Computed values

Q: What does HSE give for the (010) surface of CsRbTlBi intermetallic in Imm2, orthorhombic (thickness t = 9.4 Å)?
A: The calculated band gap is 0.20 eV.